DFT results

- zinc-blende InP in F-43m: DFT-HSE06 computed minimum vertical gap between the valence and conduction bands 1.35 eV [observed: band gap = 1.35 eV (sphalerite, at Γ)]
- AlZnON in R3m, temperature: 300, grain: 20: Boltzmann equation in PET-MAD, on a structure that the potential relaxed and DFT didn't average lattice thermal conductivity at 300 K for a grain size of 20 nm (BTE, machine-learning potential) 13.77 W/(m·K)
- MgLiB3 in R-3m: DFT-r2SCAN magnetic moment per atom 0.00 μB per atom
- ZrScN2 in R-3m: DFT-r2SCAN r2SCAN resistivity of a square wire of width 8 nm at 300 K 26.1 μΩ-cm
- Sc9ZnN10 in P4/m: DFT-r2SCAN (remark: the magnetic order is undecided) magnetic moment per atom 0.03 μB per atom
- Ba2BiHgO6 in Fm-3m: r2SCAN+rVV10 density 8.34 g/cm³, formation energy ΔE_cp relative to the most competing phases 65 meV per atom, E_coh 4.21 eV/atom, electronic density of states at the Fermi level N(E_F) 0.20 per eV per atom
- Cu5Rb3Se5 in Cmcm: r2SCAN+rVV10 computed band-gap energy 0.00 eV
- α2-trititanium aluminide, (0001) surface plane: DFT-r2SCAN surface energy per unit area 2.18 J/m²
- alpha-tin(II) oxide, temperature: 300: Boltzmann equation in r2SCAN+rVV10 (remark: without scattering by electrons) average κ_L at 300 K (BTE, r2SCAN) 9.49 W/(m·K), lattice thermal conductivity along the least conductive direction at 300 K (dispersion-corrected r2SCAN) 4.00 W/(m·K), r2SCAN Boltzmann-transport lattice thermal conductivity anisotropy (highest/lowest direction) at 300 K 3.06
- Ta2Ti2PbCa2O12 in P1: DFT-r2SCAN density 6.58 g/cm³, formation energy ΔE_cp relative to the most competing phases 48 meV per atom, E_coh 6.58 eV/atom
- In2Sr6NaO6 in I4/mmm: DFT-r2SCAN density 5.06 g/cm³, formation energy ΔE_cp relative to the most competing phases 83 meV per atom, E_coh 4.59 eV/atom, electronic density of states at the Fermi level N(E_F) 0.14 per eV per atom
- thorium tellurite (Th(TeO3)2) in P2_1/c: G0W0 with spin-orbit coupling computed band-gap energy 5.17 eV
- zinc germanium diarsenide (ZnGeAs2) in P-4m2, temperature: 300: Boltzmann equation in r2SCAN mean phonon Γ/ω at 300 K (r2SCAN BTE) 0.73 %, relative coherence contribution to the lattice thermal conductivity at 300 K (BTE, r2SCAN) 0.28 %
- GeSiTe3 in R-3: r2SCAN+rVV10 magnetic moment per atom 0.00 μB per atom
- Y3S4 in I-43d: DFT-r2SCAN volume per atom 20.6 Å^3/atom
- GaLaN2 in P4/nmm: DFT-r2SCAN volume per atom 13.8 Å^3/atom
- Zn2SiSe4 in I-4: r2SCAN+rVV10 B_0 50 GPa
- Be2ScC2 in P-3m1, spin-orbit: if heavy: linear response in r2SCAN electron-phonon coupling constant 0.49
- BiSr4SbTe in I2_12_12_1: DFT-HSE06 computed band-gap energy 1.83 eV
- ZnIn2Ga2As4Te in P1, (101) surface: r2SCAN+rVV10 surface energy per unit area 0.73 J/m²
- calcite-type iron(III) borate, temperature: 300: r2SCAN+U (remark: without scattering by spins) largest principal value of the r2SCAN+U BTE lattice thermal conductivity tensor at 300 K 17.58 W/(m·K), average κ_L at 300 K without isotope scattering (r2SCAN+U, phonon BTE) 17.28 W/(m·K), r2SCAN+U phonon thermal conductivity in the a direction at 300 K from Boltzmann transport theory 17.58 W/(m·K), b-axis κ_L at 300 K from the phonon BTE with r2SCAN+U 17.58 W/(m·K), c-axis lattice thermal conductivity at 300 K from the Boltzmann transport equation with r2SCAN+U 15.95 W/(m·K)
- W4Mg3La6N16 in I-43d: DFT-r2SCAN volume per atom 15.5 Å^3/atom
- ZnAg2SiTe4 in I-42m, (102) surface plane: DFT-r2SCAN ionization energy 5.29 eV
- CuSrP3 in P2_12_12_1: DFT-r2SCAN magnetic moment per atom 0.00 μB per atom
- CuLi2PO4 in Pmn2_1: r2SCAN+U shear modulus G 42 GPa, modulus of elasticity in tension 108 GPa
- Ti8N7 in P-3m1: anisotropic Eliashberg theory in r2SCAN anisotropic Eliashberg T_c (r2SCAN) 4.3 K
- Tl2Zn3Te4 in P-3m1: DFT-r2SCAN density 6.62 g/cm³, formation energy ΔE_cp relative to the most competing phases 78 meV per atom, E_coh 2.38 eV/atom
- MgPbCs2Te4 in I-42m: r2SCAN+rVV10 magnetic moment per atom 0.00 μB per atom
- ZnCu2GeTe4 in Pc: r2SCAN+rVV10 B_0 57 GPa
- NbTaCa2O4F2 in Pma2: DFT-HSE06 computed minimum vertical gap between the valence and conduction bands 2.23 eV
- Fe4VTiGe2 in R-3m: DFT-r2SCAN heat of formation -0.21 eV/atom
- KFePtO4 in P-1, (001) surface: r2SCAN+U surface energy per unit area 0.47 J/m²